With r2SCAN, we obtain for BeZnS2 [Pna2_1] (temperature: 600 K) a lattice thermal conductivity κL of an individual 100 nm crystallite along the a axis of 3.6 W/m-K, a lattice thermal conductivity κL of an individual 100 nm crystallite along the b axis of 3.7 W/m-K and a lattice contribution to the thermal conductivity along c within one grain of size 100 nm of 3.9 W/m-K.

With HSE06, we obtain for Mg2AgF5 [Cmcm] an optical dielectric constant of 2.16, a n of 1.47, a birefringence of 0.014, a reflectance in the transparent region below the gap of 0.036 and an electronic polarizability of 6.57 Å³ per formula unit.

Calculations on CrErTeO6 [P-31c] (temperature: 300 K) with r2SCAN+U yield a lattice thermal conductivity of 13 W/m-K, a phonon thermal conductivity of the isotopically pure crystal of 13 W/m-K, a lattice thermal conductivity at a grain size of 100 nm of 7.5 W/m-K, a thermal diffusivity α (lattice only) of 5.0 mm²/s, an isochoric heat capacity Cv of 2.50 MJ/(m³ K) and a specific-heat-weighted anharmonic phonon linewidth in percent of frequency of 0.75.

Calculations on holes in HgZnS2 [Cm] with r2SCAN + SOC (remark: The undoped crystal's own electrons and holes change the coefficient by 10 μV/K or more up to 10¹⁸ per cm³ at 900 K, and the second set's often at heavier doping and lower temperature too. Those values hang on the gap, and on giving electrons and holes the same relaxation time. r2SCAN usually makes a gap too narrow. HSE06 gives these bands a gap of 1.52 eV) yield an absolute Seebeck coefficient S(T = 600 K) at doping level N = 1e+18 cm⁻³ of 619 μV K⁻¹, an absolute Seebeck coefficient S(T = 600 K) at doping level N = 1e+19 cm⁻³ of 423 μV K⁻¹, an absolute Seebeck coefficient S(T = 600 K) at doping level N = 1e+20 cm⁻³ of 242 μV K⁻¹ and an absolute Seebeck coefficient S(T = 600 K) at doping level N = 1e+21 cm⁻³ of 108 μV K⁻¹.